Q: What does EAM (force field) give for Ni3PtFe3 in R3m, #160 (ε_biax = -1.2% in the (0001) plane)?
A: The elastic strain energy is 3.448 meV per atom and the mean biaxial stress (tension positive) is -4.067 GPa.

Q: What does DFT (PBEsol) give for PbS2 (lead(IV) sulfide) in I4/mcm, #140 (ε_biax = -0.5% in the (100) plane)?
A: The elastic strain energy is 0.229 meV per atom and the mean biaxial stress (tension positive) is -0.299 GPa.

Q: What does PET-OMAD-S (machine-learned potential) give for CsCl-type PdAl (uniaxial ε_[110] = +1.6%, ε_⊥ = 0)?
A: The elastic strain energy is 2.598 meV per atom and the uniaxial stress (+ tensile, − compressive) is 3.663 GPa.

Q: What does PBE+D3(BJ) give for a 2D sheet of GeS (germanium monosulfide) (in-plane strain: -0.75%, biaxial)?
A: The elastic strain energy is 1.162 meV per atom and the average in-plane stress (tensile positive) is -0.627 N/m.

Task: estimate the PET-MAD-S 1.6 (machine-learned potential) result for LaTiAl4 in P6/mmm (+4.5% uniaxial strain along [11-20], other dimensions held).
Answer: elastic strain energy 16.07 meV per atom and uniaxial stress (+ tensile, − compressive) 5.329 GPa

Task: estimate the DFT-LDA result for Ti3Zr2Hf2N7 in R3m, #160 (ε_biax = +1.5% in the (0001) plane) (remark: doubtful).
Answer: elastic strain energy 7.017 meV per atom

Q: What does DFT (PBE) give for GeSi2O6 in C2, #5 (shear strain of +3% between the [100] and [010] directions)?
A: The elastic strain energy is 1.157 meV per atom and the tangential stress is 0.879 GPa.

Q: What does MACE-MPA-0 (machine-learned potential) give for Al2LuLaO6 in I-42m, #121 (uniaxial ε_[110] = +2%, ε_⊥ = 0)?
A: The elastic strain energy is 3.787 meV per atom and the uniaxial stress (+ tensile, − compressive) is 5.572 GPa.